* Ti₃HfO₈ (011) surface [P2/c]: r2SCAN+U E_vac − E_VBM 7.65 eV
* SC16 GaAs [Pa-3], (100) surface: r²SCAN E_vac − E_VBM 4.97 eV; vs expt.: GaAs (F-43m): ionisation energy = 5.4 eV (single crystal, (100) face, 298 K, photoemission yield spectroscopy)
* CaAs2P [P-1], (100) surface: r2SCAN+rVV10 E_vac − E_VBM 3.70 eV
* orthorhombic NaClO₄ (100) surface [Cmcm]: r²SCAN E_vac − E_VBM 8.12 eV
* Bi₂SeS₂ (100) surface [Pnma]: r2SCAN+rVV10 E_vac − E_VBM 5.62 eV
* LiCa3OsO6 [R-3c], (11-20) surface: r²SCAN E_vac − E_VBM 3.10 eV
* SnHgAg₂Se₂S₂ (100) surface [C2]: r2SCAN+rVV10 E_vac − E_VBM 5.39 eV
* AlHoO₃ perovskite (121) surface: r2SCAN+U (remark: 4f levels left out) E_vac − E_VBM 6.68 eV
* InAsSe₃ (010) surface [Cmc2₁]: r2SCAN+rVV10 E_vac − E_VBM 5.69 eV
* CuCaAs (10-12) surface [P6₃/mmc]: r2SCAN+rVV10 E_vac − E_VBM 3.42 eV
* schafarzikite-type NiSb₂O₄ (110) surface: r2SCAN+U E_vac − E_VBM 6.21 eV
* As₂Se₅ (100) surface [Fdd2]: r²SCAN E_vac − E_VBM 5.64 eV
* RbNaPbO3 [Cmcm], (110) surface: r²SCAN E_vac − E_VBM 4.53 eV
* In2GeSe [I-42d], (110) surface: r²SCAN E_vac − E_VBM 4.97 eV
* Al₂Se₃ (0001) surface [R-3c]: r²SCAN E_vac − E_VBM 6.57 eV
* POBr₂F (100) surface [Pnma]: r2SCAN+rVV10 E_vac − E_VBM 7.50 eV